First-principles data

At the r2SCAN meta-GGA level, an O atom (bonded to 1 In, 1 Ga and 3 Zn; 3.14 Å from the defect) at interstitial H (charge -1; as a hydroxyl; nearest metals Ga at 2.2 Å, Zn at 2.3 Å, Ga at 2.7 Å, Ga at 2.7 Å and In at 3.0 Å) in non-crystalline InGaZnO4 (remark: not checked against measurements; a learned potential made the glass; metals trap two of the electrons, and in HSE06 such forms are almost never as stable as charge +1; without the cell's charged background, about 0.2 eV higher per unit of positive charge; with the core hole its sign may differ) shows an initial-state O 1s binding energy relative to the average for oxygen in the defect-free film of -0.08 eV and an O 1s BE shift (initial state only, same atom, defective minus pristine) of -0.30 eV.